RuAl (Pm-3m, no. 221), self-supporting film (orientation (100), thickness 0.75 nm), 5 atomic layers, Al-terminated on both sides, ordered H adlayer of 5.6 atoms/nm² on the top surface; r2SCAN; separation of atomic planes 1 and 2 from the top after relaxation 1.384 Å; separation of atomic planes 2 and 3 from the top after relaxation 1.509 Å; separation of atomic planes 3 and 4 from the top after relaxation 1.576 Å
Al(111) with its terrace covered by 0.9 I per nm², etch step *AlI + *I → AlI2(g) (the Al is an adatom, and takes I from the terrace), lateral cell area of 1.10 nm²; rev-vdW-DF2//r2SCAN+rVV10 (remark: not checked against measurements; the open-shell product is less sure); E_rxn to the isolated products 2.11 eV; product desorption energy 2.38 eV
ordered Hf0.5Zr0.5O2 (Pc, no. 7), Va(Hf), polar orthorhombic phase, Hf and Zr in alternate (001) planes, charge -1, spin 1/2, about C1 symmetry, nucleus: Zr with 7 O at 2.05 to 2.33 Å, 4.18 Å from the atom with the most spin; r2SCAN on HSE06 geometries (remark: the state is in doubt; the isotropic part is numerically unsure by about 3 MHz; the isotropic part lacks core polarization; in a test radical the isotropic part was over 25% off the all-electron value); isotropic ⁹¹Zr HFCC -1.07 MHz
H at the symmetric Σ3 (111)[1-10] tilt GB in body-centered cubic Mo, at interstitial sites, 1.45 atoms nm⁻² of solute; r2SCAN; minimum H-Mo distance 2.02 Å; Bader charge of the H solute -0.45 e; solute-induced expansion normal to the boundary (relative to the clean boundary) 0.04 Å
clean tungsten (110) surface, inhibitor layer of bis(dimethylamino)dimethylsilane (bound by SiMe2(NMe2)2 → SiC4H12N* + C2H6N*), lateral cell area: 1.48 nm²; optB88-vdW//r2SCAN+rVV10 (remark: r2SCAN+rVV10 missed its lab check on layers' densities and losses); differential adsorption reaction energy per molecule, 0 → 0.7 molecules/nm² (negative = exothermic) -2.93 eV; differential adsorption reaction energy per molecule, 0.7 → 1.3 molecules/nm² (negative = exothermic) -2.58 eV; differential adsorption reaction energy per molecule, 1.3 → 2 molecules/nm² (negative = exothermic) 1.82 eV
low quartz (SiO2), O(i), N↑ − N↓ equivalent to 1 μB at q = +1 and 0 μB at q = 0, higher-lying local minimum at q = +1; r2SCAN (remark: from an extrapolated curve; such values missed their lab check); relaxation energy in charge state +1, from the equilibrium geometry of charge state 0 1.47 eV; Huang–Rhys factor on the q = +1 potential energy surface, starting from the q = 0 structure 40
GaSe monolayer, free-standing, with one top-side Se point vacancy and one Li atom; RPBE on r2SCAN+rVV10 geometries (remark: the same calculation in r2SCAN+rVV10 missed its lab check); transition-state energy for penetration relative to the free atom -0.75 eV; ETS for penetration vs. adatom on the pristine sheet 0.14 eV
(0001) facet of a graphite crystal, one impact of a neutral 14 eV Ar atom, incident angle 45° (0° = normal), undeflected path 1.26 Å from one C and 0.43 Å from a second, both in the top layer, sample at 0 K, depths referenced to the topmost host atom, negative outward; r2SCAN molecular dynamics (remark: one trajectory, not a mean); slab KE at t = 46.8 fs 3.29 eV; slab KE at t = 59.1 fs 3.35 eV; slab KE at t = 71.3 fs 3.63 eV; slab KE at t = 83.3 fs 3.66 eV; slab KE at t = 95.3 fs 3.82 eV; slab KE at t = 107.3 fs 2.94 eV
junction with 4 atomic layers of NaCl-type ZrN(001) between two hcp Ru(0001) electrodes, bottom layer first, near-coincidence cell with 5, 3 and 5 surface unit cells, strain no more than 1.4%, twist angles between neighbouring crystals' close-packed directions θ1 = 14°, θ2 = 14°; r2SCAN (remark: this method missed its lab check; an idealized interface); Wad between the ZrN and the upper Ru 2.40 J m-2
Ir(111), with a quarter layer of O in fcc hollows (2×2), F atom (bonded to Ir of the surface) of reacted CF2 (split into CF (on Ir and O) and F (on Ir)), coverage 0.98 per nm²; PBEsol ΔSCF on r2SCAN+rVV10 geometries (remark: not checked against measurements; other products may be lower); F 1s XPS chemical shift referenced to F bonded to C in the free CF2 molecule after addition of the adsorbate-free surface's work function -7.68 eV
gaseous PtCl3, name: platinum trichloride; ωB97X-D3(BJ); center-to-ligand d_min(Pt–Cl) 2.193 Å; longest Pt–Cl distance from the central atom to a ligand 2.208 Å; smallest chlorine–platinum–chlorine angle 94 degrees; largest Cl–Pt–Cl bond angle 171 degrees
gas-phase negative ion formation via e⁻ + SF5Br → SF5⁻ + Br; PBE0-D3(BJ)//ωB97X-D3(BJ) (remark: not checked against measurements); thermodynamic threshold energy at 0 K -2.07 eV
BN (F-43m), Al on B's site, with the pure elements as reservoirs; HSE06 (remark: not checked against measurements); midgap formation energy 2.37 eV; q minimizing the formation energy E_f(q) at EF = Eg/2 above the VBM 0.00 e; E_f(q = 0, EF = E_VBM) 2.37 eV
polar orthorhombic (Pca21) ZrO2 with Sb on 6.25% of the cation sites and compensating vacancies on 1.56% of the O sites, zero external stress, single Zr30Sb2O63 SQS cell, lowest-lying free (unconstrained) switching path found, 32-f.u. cell; HSE06 on r2SCAN+rVV10 geometries; theoretical band gap (at the transition state) 3.60 eV
HfSi2(010) (Cmcm, no. 63), C49 structure, axes c < a < b, 21.9 Å slab, with a stepped cut in a cell of 3.64 × 7.31 Å, on one of the slab's two faces, for the Si atom 0.66 Å below the outermost atom; r2SCAN; partial charge from Bader analysis -0.47 e; d_min(Si-Si) 2.29 Å
Si3N4 (P6_3/m, no. 176), β-Si3N4 type, (11-20) biaxial tension with equal in-plane strains, zero stress along the plane normal; r2SCAN (remark: past the first instability in r2SCAN); mean in-plane Cauchy stress at a biaxial strain of 18% 51.7 GPa; mean in-plane Cauchy stress at a biaxial strain of 20% 53.2 GPa; mean in-plane Cauchy stress at a biaxial strain of 20.5% 53.4 GPa
the gas-phase dissociation Ni(OMe)2 → Ni(OMe) + OCH3; CCSD(T)//ωB97X-D3(BJ) (remark: not checked against measurements; spin-contaminated); bond dissociation energy at 0 K 3.93 eV
VCl3 (R-3); RPBE//rev-vdW-DF2 (remark: not checked against measurements; has imaginary modes; open d shells are described poorly without a U); heat of formation at 298 K from solid vanadium and Cl2 gas at 1 bar, with harmonic phonons -1.168 eV per atom
the gas-phase reaction SiCl(CH3)3 + cyclo[CH2SiH2CH2SiH2] → Si(CH3)3(CH2SiH2CH2SiH2Cl), second reactant: a molecular model of a carbosilane ring of two Si; surface modeled: a low-k organosilicate; PBE0-D3(BJ)//ωB97X-D3(BJ) (remark: not checked against measurements); ΔHr(T = 298 K) -78.0 kJ mol⁻¹
Si(001)-(2×1) with all other surface sites capped by H, reaction BH3(g) → BH2* + H* (dissociative adsorption) at the two atoms of one dimer (bare Ge and bare Ge), 2.36 nm² slab cell; r2SCAN+rVV10; B–Ge distance for the bond formed in the reaction, in the product 1.98 Å; H–Ge distance for the bond formed in the reaction, in the product 1.54 Å
a-HfO2 surface covered with fluorine at 6.7 atoms/nm², reaction F* + RuO4 → RuO4F* (bound by one of its O in the place of that F), lateral cell area: 1.19 nm²; r2SCAN+rVV10 (remark: this method missed its lab check on barriers; one patch of a glass that a learned potential made; the slab has a lower form); activation energy from the adsorbed state 1.64 eV; transition-state level, with the zero of energy at the separated reactants 0.59 eV
polar orthorhombic (Pca21) ZrO2 with Ga on 6.25% of the cation sites and compensating vacancies on 1.56% of the O sites, cell and ions relaxed to zero stress, single Zr30Ga2O63 SQS cell; HSE06 (remark: not checked against measurements); a lattice parameter 5.266 Å; b-axis lattice parameter 5.047 Å; lattice constant c 5.077 Å
Ti2PbC (P6_3/mmc, no. 194); PBEsol + Boltzmann transport (remark: the same calculation in r2SCAN missed its lab check); phonon-limited electrical resistivity along a at 295 K 13.5 μΩ-cm; ρph along the c axis at 295 K 46.5 μΩ-cm; orientationally averaged phonon-limited resistivity at 295 K 17.7 μΩ-cm
pristine CoSi2(111) terminated by a complete Si–Co–Si triple layer, C atom (in CH3; bonded to 3 H, and to Si of the surface) of reacted ZnMe2 (split into CH3Zn (on Co) and CH3 (on Si)), at a coverage of 0.91/nm²; RPBE ΔSCF on r2SCAN+rVV10 geometries (remark: not checked against measurements; other products may be lower); core-level C 1s binding-energy shift (relative to C bonded to 3 H and Zn in gaseous ZnMe2, after adding the adsorbate-free surface's work function) -1.22 eV